Computed values

* Lu2C (R-3m), on the lattice of Y2C: vdW-DF-cx+U density of states within about 0.2 eV of the Fermi energy 0.749 states/eV per atom, average Fermi velocity 2.289 10⁵ m/s
* Nb<sub>2</sub>TaP<sub>3</sub> (Immm, No. 71), at 3 GPa: WC density of states within about 0.2 eV of the Fermi energy 0.640 states/eV per atom
* Ag<sub>2</sub>InSb (P2<sub>1</sub>/m, No. 11): r²SCAN+rVV10 density of states within about 0.2 eV of the Fermi energy 0.334 states/eV per atom
* MgGaZn<sub>2</sub> (Pmma, No. 51), +2% uniaxial strain along [001]: WC density of states within about 0.2 eV of the Fermi energy 0.320 states/eV per atom
* ordered TiW<sub>0.5</sub>Mo<sub>0.5</sub>C<sub>2</sub> (C2/m, No. 12): DFT-r2SCAN density of states within about 0.2 eV of the Fermi energy 0.312 states/eV per atom, G<sub>VRH</sub> 222.8 GPa, Young's modulus E in the Hill approximation 541.2 GPa, isotropic Poisson ratio (VRH) 0.215, polycrystalline longitudinal elastic wave velocity v<sub>l</sub> 8.427 km s⁻¹, polycrystalline shear wave velocity 5.079 km s⁻¹
* Mo4Al3 (Fmmm): HISS density of states within about 0.2 eV of the Fermi energy 0.410 states/eV per atom
* Ni<sub>4</sub>W (I4/m, No. 87): r²SCAN+rVV10 density of states within about 0.2 eV of the Fermi energy 0.865 states/eV per atom
* AgTeS2 (Pmn21), +2% biaxial strain in the (010) plane: DFT-HSE06 density of states within about 0.2 eV of the Fermi energy 0.123 states/eV per atom, energy relative to the unstrained structure 2.519 meV per atom, mean in-plane stress (negative in compression) 0.742 GPa
* InB<sub>4</sub>N<sub>2</sub>P<sub>3</sub> (R3m, No. 160): r²SCAN+rVV10 density of states within about 0.2 eV of the Fermi energy 0.114 states/eV per atom
* RuNbK<sub>2</sub>O<sub>6</sub> (Fm-3m, No. 225): DFT-r2SCAN density of states within about 0.2 eV of the Fermi energy 0.540 states/eV per atom, G<sub>VRH</sub> 120.3 GPa, Young's modulus E in the Hill approximation 298.9 GPa, stiffness matrix element C11 411.1 GPa, stiffness matrix element C12 84.64 GPa, stiffness matrix element C44 97.89 GPa
* La3RhAl3Sn2 (P-62m): DFT-PBEsol density of states within about 0.2 eV of the Fermi energy 0.390 states/eV per atom
* Ag<sub>4</sub>Hg (Immm, No. 71): optPBE-vdW density of states within about 0.2 eV of the Fermi energy 0.301 states/eV per atom
* MnSrSi (P4/nmm, No. 129): PBEsol+SOC density of states within about 0.2 eV of the Fermi energy 0.690 states/eV per atom, largest atomic spin magnetic moment 2.098 Bohr magnetons, maximum absolute local orbital moment 0.029 Bohr magnetons
* beta′-RuTa, +1% biaxial strain in the (100) plane: TPSS density of states within about 0.2 eV of the Fermi energy 1.010 states/eV per atom, average Fermi velocity 4.848 10⁵ m/s, energy relative to the unstrained structure 3.503 meV per atom, mean in-plane stress (negative in compression) 3.816 GPa
* GaCo<sub>2</sub>Fe (P4/mmm, No. 123): DFT-r2SCAN density of states within about 0.2 eV of the Fermi energy 0.395 states/eV per atom, average Fermi velocity 4.028 10⁵ m/s, spin polarization near the Fermi level -1.72 %, largest atomic spin magnetic moment 2.942 Bohr magnetons
* Pt<sub>4</sub>MgCa<sub>2</sub>Ge<sub>3</sub> (P-4m2, No. 115), -2% biaxial strain in the (110) plane: DFT-HSE06 density of states within about 0.2 eV of the Fermi energy 0.383 states/eV per atom